With r2SCAN+rVV10, we obtain for the initially bare bixbyite In2O3(111) surface at hydrogen coverage of 13.5 atoms nm⁻² (lateral cell area of 1.78 nm²) (remark: a rebuilt layer, which a real surface needn't reach; electrons probably enter the slab's conduction band, so it's sensitive to the cell and method; from a provisional projection) an ICOHP_avg,before of retained O–In back bonds for surface O that ends up bonded to 1 added H of -3.74 eV and a mean ICOHP of the intact O–In back bonds after modification, for surface O bonded to 1 added H of -2.93 eV.
Calculations on initially bare InP(110), after adsorbing 20.4 F per nm² (1.47 nm² cell) with r2SCAN+rVV10 (remark: a rebuilt layer, which a real surface needn't reach; from a provisional projection) yield an average ICOHP of the intact P–In back bonds before surface modification (lifted surface P bonded to 3 added F) of -5.07 eV and a mean post-modification ICOHP of the unbroken back bonds to indium for a lifted surface phosphorus atom bonded to 3 of the added fluorine atoms of -3.58 eV.